First-principles data

PBEsol run on SrTaP2O8 (space group C2/m), +2% biaxial strain in the (001) plane finished: volume = 13.7 Å3/atom
r2SCAN-L run on B2NP (space group I-42d, tetragonal) finished: volume = 8.6 Å3/atom